Calculated properties

Q: What does r2SCAN+rVV10 give for t-phase (P42/nmc) Hf₀.₅Zr₀.₅O₂ with Y and Gd dopants on 3.12% and 3.12% of the cation sites and compensating vacancies on 1.56% of the O sublattice (zero stress, one Hf₁₅Zr₁₅YGdO₆₃ special quasirandom structure (SQS)) (remark: this method missed its lab check)?
A: The mean static permittivity (at fixed strain) is 47.1, the lowest principal static permittivity (at fixed strain) is 20.7, the middle principal static permittivity (at fixed strain) is 55.1 and the highest principal static permittivity (at fixed strain) is 65.4.